When ordered AlAs$_{0.8}$Sb$_{0.2}$ (Imm2) is calculated with HISS, the theoretical smallest direct gap is 1.761 eV and the hole mass (harmonic mean over directions) is 0.335 m_e.
We ran MACE-MPA-0+D3(BJ) (machine-learned potential) on Mo3S3Se2Te (Cm) (+1.5% biaxial strain in the (001) plane) (remark: without LO-TO splitting) and found that its highest zone-center phonon is 407 cm-1.
We ran DFT-PBEsol on intermetallic Hf$_2$RuRh (Fm$\bar{3}$m) and found that its density of states within about 0.2 eV of the Fermi level is 0.740 states/eV per atom, its shear modulus (Hill average) is 51.12 GPa, its Young's modulus (Hill average) is 141.6 GPa, its elastic constant C11 is 245.6 GPa, its elastic constant C12 is 185.5 GPa and its elastic constant C44 is 73.00 GPa.
We ran AM05 on Ge2C (Imm2) and found that its density of states within about 0.2 eV of the Fermi level is 0.062 states/eV per atom.